Calculated properties

| formula | space group | theory | remark | energy of mixing ΔE<sub>mix</sub> (reference states: SbTeSe and SbTeS, both in space group C2/m) [meV per atom] |
|---|---|---|---|---|
| Sb<sub>4</sub>Te<sub>4</sub>SeS<sub>3</sub> | P1 | HSE06 | doubtful: the cells may differ in a second way, such as a distortion that only some of them made, so their differences needn't come from the stated change | -11.04 |